LaTi3TaN5 [Pmmn], (103) slab
functional: DFT (PBEsol)
specific surface energy: 1.3 J m⁻²

CuI (copper monoiodide) [Cmcm], (041) slab
functional: r2SCAN+rVV10
specific surface energy: 0.1 J m⁻²

ordered Sr0.5Ca0.5CO3 [R-3], (01-12) slab
functional: DFT (r2SCAN)
specific surface energy: 0.6 J m⁻²

PtRh2S4 [C2/m], (100) surface
functional: r2SCAN+rVV10
specific surface energy: 0.6 J m⁻²

FeO(ClO4) [C2/c], (100) surface
functional: r2SCAN+U+rVV10
specific surface energy: 0.2 J m⁻²

Ra3Sn2Te6 [R-3c], (01-12) slab
functional: DFT (r2SCAN)
specific surface energy: 0.2 J m⁻²

TaFeRu2 [Fm-3m], (331) surface
functional: DFT (r2SCAN)
specific surface energy: 3.0 J m⁻²

Cu3Se2S [Cmcm], (110) slab
functional: DFT (r2SCAN)
specific surface energy: 0.4 J m⁻²

ordered TlMg6Zn6Te6.5Se6.5 [R3], (0001) slab
functional: DFT (r2SCAN)
remark: perhaps lowered by a distortion
specific surface energy: 0.5 J m⁻²

ZrBr2 (zirconium(II) bromide) [P-1], (1-10) slab
functional: r2SCAN+rVV10
specific surface energy: 0.2 J m⁻²

La2AcWO6Cl3 [P21/m], (20-1) surface
functional: r2SCAN+rVV10
specific surface energy: 0.8 J m⁻²

GaAl3Sb4 [Pmn21], (010) surface
functional: r2SCAN+rVV10
specific surface energy: 0.6 J m⁻²

PbAu2O4 [I41/a], (101) surface
functional: DFT (r2SCAN)
remark: may be polar
specific surface energy: 1.2 J m⁻²

CuZnTeI [R3m], (10-11) slab
functional: r2SCAN+rVV10
specific surface energy: 0.4 J m⁻²

MgHfAs2 [Pnnm], (011) slab
functional: DFT (r2SCAN)
specific surface energy: 1.0 J m⁻²

Hf5O2N5 [C2/m], (31-3) slab
functional: DFT (r2SCAN)
specific surface energy: 1.8 J m⁻²

Li4SrO [P4/nmm], (112) slab
functional: DFT (r2SCAN)
specific surface energy: 0.5 J m⁻²

MoZn4In7Sn4Sb15Br [P1], (10-1) slab
functional: DFT (r2SCAN)
specific surface energy: 0.5 J m⁻²

LaPdGe [P4/nmm], (001) slab
functional: DFT (r2SCAN)
specific surface energy: 0.5 J m⁻²

Ir2CuB [Cmcm], (130) surface
functional: DFT (r2SCAN)
specific surface energy: 2.0 J m⁻²

Li8Th3ZrTe12 [P2], (021) slab
functional: DFT (r2SCAN)
remark: perhaps lowered by a distortion
specific surface energy: 0.3 J m⁻²

TiTaAl2 [P4/mmm], (221) surface
functional: DFT (r2SCAN)
specific surface energy: 2.2 J m⁻²

CrSeS [Imma], (101) surface
functional: DFT (r2SCAN)
specific surface energy: 0.4 J m⁻²

LiHf2N3 [Immm], (150) slab
functional: DFT (r2SCAN)
specific surface energy: 1.6 J m⁻²